Calculated properties

- Ni7AuIn4 (P2/m, No. 10), +4.5% shear strain between [100] and [010]: WC density of electronic states g(E) within roughly 0.4 eV on either side of the Fermi level 0.713 states/eV per atom
- Co4GeSi3 (Pm, No. 6), at 16 GPa: PET-OMat-S (machine-learned potential) volume per atom 11.2 Å3/atom
- BaSnZr2O6 (Amm2, No. 38): PBE electron effective mass m* 0.71 m_0
- Hf5N5O2 (C2/m, No. 12), -0.5% uniaxial strain along [010]: PBEsol density of electronic states g(E) within roughly 0.4 eV on either side of the Fermi level 0.119 states/eV per atom, strain-induced change in total energy 0.487 meV/atom, uniaxial stress σ (positive in tension) -2.618 GPa